Calculated properties

compound & space group & case & theory & result \\
\hline
In5 Ni6 Sn1 & R32, no. 155 & [0001], [1-100] shear strain component = +2.25% & DFT-r2SCAN & mean distance to the nearest neighbour 2.552 Å; shortest distance from Sn to its first shell of neighbours 2.563 Å; longest distance from Sn to its first shell of neighbours 2.602 Å \\
Cd1 Hg3 Mg1 S5 & R3m, no. 160 & (10-10) biaxial strain, ε_∥ = -4.5%, ε_⊥ = 0 & DFT-r2SCAN & mean distance to the nearest neighbour 2.438 Å; shortest distance from Mg to its first shell of neighbours 2.375 Å; longest distance from Mg to its first shell of neighbours 2.421 Å \\
Ca1 I1 O6 Rh1 & P312, no. 149 & with the lattice vectors of BaRhO6I & DFT-r2SCAN & mean distance to the nearest neighbour 2.027 Å; mean distance from the Ca site to its 6 nearest neighbours 2.633 Å \\
Cs3 K1 Li2 P2 & Pm, no. 6 & [001], [010] shear strain component = +2.25% & DFT-r2SCAN & mean distance to the nearest neighbour 2.998 Å; shortest distance from Cs to its first shell of neighbours 3.577 Å; longest distance from Cs to its first shell of neighbours 4.641 Å \\
Sr10MgCd & I4/mmm & on the lattice of Ca10MgCd & DFT-PBEsol & mean distance to the nearest neighbour 3.578 Å; mean distance from the Sr site to its first shell of neighbours 3.793 Å \\
Al1 As2 Ga3 P2 & Fmm2, no. 42 & [010], [001] shear strain component = +5.4% & DFT-r2SCAN & mean distance to the nearest neighbour 2.376 Å; shortest distance from Ga to its first shell of neighbours 2.355 Å; longest distance from Ga to its first shell of neighbours 2.468 Å \\
Mg1 Na1 P1 & F-43m, no. 216 & with the lattice vectors of NaMgAs & DFT-r2SCAN & mean distance to the nearest neighbour 2.808 Å; mean distance from the P site to its 8 nearest neighbours 2.808 Å \\
KNaTl2Cl4 & P2/m & on the lattice of KNaTl2Br4 & DFT-r2SCAN & mean distance to the nearest neighbour 3.178 Å; mean distance from the Cl site to its 6 nearest neighbours 3.254 Å \\
2H-YCuO2 & P63/mmc, no. 194 & (10-10) biaxial strain, ε_∥ = +1.6%, ε_⊥ = 0 & DFT-r2SCAN & mean distance to the nearest neighbour 1.954 Å; shortest distance from Y to its first shell of neighbours 2.297 Å; longest distance from Y to its first shell of neighbours 2.312 Å \\
Mg2 Pd1 Pt1 Si4 Sr2 & C222, no. 21 & (100) biaxial strain, ε_∥ = +2.25%, ε_⊥ = 0 & DFT-r2SCAN & mean distance to the nearest neighbour 2.681 Å; shortest distance from Mg to its first shell of neighbours 2.636 Å; longest distance from Mg to its first shell of neighbours 2.659 Å \\
SrO2 & Immm & on the lattice of CaO2 & DFT-HSE06 & mean distance to the nearest neighbour 1.772 Å; mean distance from the Sr site to its 8 nearest neighbours 2.416 Å \\
Ag3 Cu3 Mo2 & Amm2, no. 38 & with the lattice vectors of Mo2Ru3Ag3 & DFT-r2SCAN & mean distance to the nearest neighbour 2.661 Å; mean distance from the Cu site to its 12 nearest neighbours 2.789 Å \\